Calculations on a (010) slab of Ti-Cu-Al compound Ti3Cu2Al4 (space group No. 12) (thickness t = 8.5 Å) with HISS yield a calculated energy gap of 0.0 eV.

Calculations on a Zr-for-Ir substitution (Zr_Ir) in iridium germanide (IrGe4) (space group No. 152) (1 out of 6) with r²SCAN yield a ΔE_sub of 2.0 eV.

With WC, we obtain for a (110) slab of Ti-Ni compound Ti3Ni5 (space group No. 123) (thickness t = 8.7 Å) a work function of 3.9 eV.

With r²SCAN+rVV10, we obtain for manganese nickel phosphide (MnNiP) (space group No. 129) a net spin moment of 1.2 Bohr magnetons per atom.

Calculations on BeHg3TeS3 (space group Amm2) with PET-OMat-S (machine-learned potential) yield a VRH shear modulus G of 19.61 GPa, a Hill Young's modulus EH of 51.82 GPa, a maximum zone-centre vibrational frequency of the computational cell of 519.3 1/cm, a mixing energy relative to BeHg3Te4 and BeHg3S4 in the Amm2 structure of -15.63 meV per atom, a Poisson's ratio (Hill) of 0.322 and a speed of sound (longitudinal, polycrystalline) of 3.324 km/s.

With rVV10, we obtain for a neutral Mo antisite on the Ta site (Mo_Ta) (site 1 of 2) in ordered TaW0.5Mo0.5S4 (space group No. 156) (48-atom cell, chemical potentials of the pure elements) a formation energy E_f of 0.5 eV.

Calculations on a (10-10) slab of scandium rhodium arsenide (Sc6RhAs2) (space group No. 189) (thickness t = 19.0 Å) with r²SCAN yield a work function of 2.9 eV.

Calculations on BiSb3Te6 (space group No. 44) with AM05 (remark: doubtful: it includes the strain energy of another functional's geometry) yield a formation energy of 0.0 eV atom⁻¹.